1. CdSSe₄Zn₄ in I4̄m2, No. 119, (100) face, 4.0 Å thin film: HSE12 theoretical minimum direct band gap 3.354 eV
2. KLaO₆Ta₂ in Fm3̄m, No. 225, calcium on the potassium site (CaK), 1/4 substitution: r²SCAN+rVV10+SOC substitution energy E_sub 0.09 eV
3. Al₂CMo₃ in P4₁32, No. 213, cadmium on the aluminum site (CdAl), 1/8 substitution: MS1 density of states within about 0.4 eV of the Fermi energy 0.602 states/eV per atom
4. Ag₄GeSb₃Te₈ in R3̄m, No. 166, neutral silver vacancy (VAg) (site 2 of 2), supercell size: 32 atoms: r²SCAN+SOC density of states within about 0.4 eV of the Fermi energy 0.332 states/eV per atom
5. Al3B2As5 in Imm2, (100) surface, 3.7 Å film: DFT-r2SCAN surface energy per unit area 0.62 J m-2
6. ZrGaSe in P4/nmm, (100) surface, 9.1 Å film: DFT (LDA) (remark: doubtful: it includes the strain energy of another functional's geometry) surface energy per unit area 1.63 J m-2
7. Co7Cu in Fm-3m: PBEsol+DMFT maximum PM-phase persistent d-shell moment 0.810 μB, largest instantaneous d-shell magnetic moment 1.608 μB
8. Cu₂Pt₂Y in I4/mmm, No. 139, (100) face, 7.5 Å thin film: HSE12s E_vac − EF 3.94 eV